DFT results

BaMgPtGe2 (I-4m2), (100) surface, 4.4 Å film | r²SCAN | surface energy: 0.72 J/m2
Rb2P2MnS6 (P2_1/c), (010) face, 18.3 Å thin film | r²SCAN | surface energy: 0.14 J/m2
intermetallic Ti6Ta2Mo (P-3), (0001) face, 11.2 Å thin film | EAM (force field) (remark: doubtful) | surface energy: 1.89 J/m2
CaTaGe (calcium tantalum germanide) (P4/nmm), (101) face, 3.6 Å thin film | HSE (remark: doubtful: it includes the strain energy of another functional's geometry) | surface energy: 1.64 J/m2
BeGeN2 (Pna2_1), (010) face, 11.8 Å thin film | GGA-PBEsol | surface energy: 2.09 J/m2
Ti2Al (Pnma), (100) surface, 10.2 Å film | EAM (force field) | surface energy: 1.26 J/m2
SrCaTi2O6 (strontium calcium titanium oxide) (I-42m), (100) face, 8.1 Å thin film | r²SCAN | surface energy: 1.19 J/m2
LiGaPb2O6 (lithium gallium lead oxide) (P-31m), (10-10) face, 18.7 Å thin film | MACE-MPA-0 (machine-learned potential) | surface energy: 0.97 J/m2
Pb5SnS6 (C2/m), (010) surface, 18.7 Å film | r²SCAN | surface energy: 0.40 J/m2
PbO2 (C2/m), (110) surface, 8.8 Å film | HSE (remark: doubtful: it includes the strain energy of another functional's geometry) | surface energy: 1.04 J/m2
lithium hexafluoroplatinate(IV) (Li2PtF6) (P4_2/mnm), (100) face, 9.3 Å thin film | HISS (remark: doubtful: it includes the strain energy of another functional's geometry) | surface energy: 1.28 J/m2
SrCu3Ge2 (strontium copper germanide) (C2/m), (100) face, 21.3 Å thin film | r²SCAN | surface energy: 1.08 J/m2
LaYPd2In4 (Amm2), (010) surface, 6.8 Å film | r2SCAN+D3(BJ)-ATM (remark: doubtful: it includes the strain energy of another functional's geometry) | surface energy: 1.29 J/m2
intermetallic TiW2 (I4/mmm), (001) face, 9.5 Å thin film | LDA (remark: doubtful: it includes the strain energy of another functional's geometry) | surface energy: 4.63 J/m2
RbK2OsO4 (rubidium potassium osmium oxide) (I-4m2), (100) face, 15.8 Å thin film | WC (remark: doubtful: it includes the strain energy of another functional's geometry) | surface energy: 0.51 J/m2
intermetallic CoCu6Al (R-3m), (11-20) face, 10.1 Å thin film | r²SCAN (remark: doubtful) | surface energy: 1.67 J/m2
intermetallic GaAl5 (P-6m2), (11-20) face, 7.1 Å thin film | MS0 (remark: doubtful: it includes the strain energy of another functional's geometry) | surface energy: 1.06 J/m2
Y2PtSi (yttrium platinum silicide) (Amm2), (010) face, 7.9 Å thin film | r²SCAN | surface energy: 1.41 J/m2
heazlewoodite-type trinickel diselenide, (0001) face, 9.5 Å thin film | MACE-MPA-0 (machine-learned potential) | surface energy: 1.01 J/m2
Ti3RhZn2 (P4mm), (110) surface, 8.8 Å film | r2SCAN+D3(BJ) | surface energy: 2.32 J/m2
Al3Ga2PAs4 (Imm2), (100) face, 8.0 Å thin film | LDA (remark: doubtful: it includes the strain energy of another functional's geometry) | surface energy: 0.89 J/m2
Y2NiF8 (yttrium nickel fluoride) (C2/m), (110) face, 5.5 Å thin film | LDA (remark: doubtful: it includes the strain energy of another functional's geometry) | surface energy: 1.26 J/m2
intermetallic TiTa2W4 (C2/m), (001) face, 7.1 Å thin film | optPBE-vdW (remark: doubtful: it includes the strain energy of another functional's geometry) | surface energy: 3.48 J/m2
intermetallic CaMg5Sn6 (C2/m), (010) face, 7.2 Å thin film | r²SCAN | surface energy: 0.56 J/m2
intermetallic Ta2Pd3 (I4/mmm), (110) face, 4.0 Å thin film | GGA-PBEsol | surface energy: 2.39 J/m2
intermetallic RuRhPt2Al4 (P4mm), (110) face, 10.9 Å thin film | mBEEF (remark: doubtful: it includes the strain energy of another functional's geometry) | surface energy: 1.72 J/m2
intermetallic Hf3ZrRh2 (P4/mmm), (110) face, 4.6 Å thin film | r²SCAN | surface energy: 1.66 J/m2
intermetallic HfPdNiAl (P-6m2), (11-20) face, 10.4 Å thin film | PET-OMat-S (machine-learned potential) | surface energy: 1.79 J/m2
Y4CS3 (I4/mmm), (100) face, 13.4 Å thin film | r2SCAN+D3(BJ) | surface energy: 0.92 J/m2
intermetallic MgInAl (P4/nmm), (100) face, 10.8 Å thin film | SevenNet-0 (machine-learned potential) | surface energy: 0.49 J/m2
CaPtP (P63/mmc), (11-20) surface, 6.0 Å film | SevenNet-l3i5 (machine-learned potential) | surface energy: 0.98 J/m2
Cr2Mn (P-3m1), (11-20) surface, 9.8 Å film | HSE (remark: doubtful: it includes the strain energy of another functional's geometry) | surface energy: 3.67 J/m2